First-principles data

1. Mg2ZnO3 (I4/mmm), +1.6% axial strain in the [001] direction: HSEsol computed band gap 4.05 eV